| Formula | Space group | Case | Functional | Result | measured |
|---|---|---|---|---|---|
| MgZnAl4O8 | F-43m | - | DFT-PBEsol | mass per unit volume 4.065 g/cm3; average distance from each atom to its closest neighbor 1.923 Å; unit cell dimension a 8.103 Å; avg. NN distance at the Al site (6 neighbors) 1.921 Å | - |
| LiNaS2 | P-6m2, No. 187 | - | DFT-PBEsol | mass per unit volume 2.054 g/cm3; average distance from each atom to its closest neighbor 2.447 Å; unit cell dimension a 4.223 Å; unit cell dimension c 19.69 Å | - |
| GeNbO3 | Amm2, No. 38 | - | DFT-PBE | mass per unit volume 5.235 g/cm3; average distance from each atom to its closest neighbor 1.969 Å; unit cell dimension a 4.131 Å; b 5.661 Å; unit cell dimension c 5.792 Å; avg. NN distance at the Nb site (6 neighbors) 2.043 Å | - |
| Cu4Zn4AsP3 | P-43m | - | DFT-PBE | mass per unit volume 5.993 g/cm3; average distance from each atom to its closest neighbor 2.462 Å; unit cell dimension a 5.743 Å; avg. NN distance at the Cu site (10 neighbors) 2.719 Å | - |
| MoZrS5 | Pm, No. 6 | - | DFT-PBE | mass per unit volume 3.383 g/cm3; average distance from each atom to its closest neighbor 2.376 Å; unit cell dimension a 4.799 Å; b 4.557 Å; unit cell dimension c 7.824 Å; interaxial angle β in the conventional cell 94.54 ° | - |
| MgHg3O4 | Amm2 | - | DFT-PBEsol | mass per unit volume 8.624 g/cm3; average distance from each atom to its closest neighbor 2.100 Å; unit cell dimension a 3.529 Å; b 8.982 Å; unit cell dimension c 8.384 Å; avg. NN distance at the Hg site (4 neighbors) 2.255 Å | - |
| Al2ScBN4 | Amm2, No. 38 | - | PBE+D3(BJ) | mass per unit volume 2.570 g/cm3; average distance from each atom to its closest neighbor 1.714 Å; unit cell dimension a 3.026 Å; b 12.80 Å; unit cell dimension c 11.06 Å; avg. NN distance at the Sc site (3 neighbors) 1.889 Å | - |
| CuLuS2 | P3m1, No. 156 | - | DFT-PBEsol | mass per unit volume 6.691 g/cm3; average distance from each atom to its closest neighbor 2.362 Å; unit cell dimension a 3.803 Å; unit cell dimension c 5.997 Å; avg. NN distance at the Lu site (6 neighbors) 2.666 Å | - |
| L12 Ti3Au | - | - | DFT-PBEsol | mass per unit volume 8.713 g/cm3; average distance from each atom to its closest neighbor 2.842 Å; unit cell dimension a 4.019 Å; avg. NN distance at the Ti site (12 neighbors) 2.842 Å | a = 4.096 Å (L1_2) |
| SnSi9 | I-4m2, No. 119 | - | DFT-PBEsol | mass per unit volume 2.897 g/cm3; average distance from each atom to its closest neighbor 2.383 Å; unit cell dimension a 3.914 Å; unit cell dimension c 27.79 Å; avg. NN distance at the Sn site (4 neighbors) 2.536 Å | - |
| spinel Co2ZnS4 | - | (110)-plane biaxial strain: +2.4% | DFT-PBEsol | mass per unit volume 4.714 g/cm3; average distance from each atom to its closest neighbor 2.258 Å; smallest first-neighbour distance of sulfur 2.238 Å; longest S–neighbour distance in the first coordination sphere 2.356 Å; strain perpendicular to the (110) plane -1.851 % | - |
| L12 NiFe3 | - | +1% strain applied along the [001] axis | DFT-PBEsol | mass per unit volume 8.893 g/cm3; average distance from each atom to its closest neighbor 2.451 Å; smallest first-neighbour distance of nickel 2.451 Å; longest Ni–neighbour distance in the first coordination sphere 2.468 Å; mean transverse strain ε_trans -0.364 % | - |